Formula, Space group, Functional, net spin moment [μB per atom]
Cs3In2Sb3, #63, r²SCAN, 0.00
YAu2, I4/mmm, r²SCAN, 0.00